First-principles data

Compound	Space group	System	Method	ΔEf [eV]
Mg2BiN	Cmcm	neutral N vacancy, N-rich	r2SCAN	2.58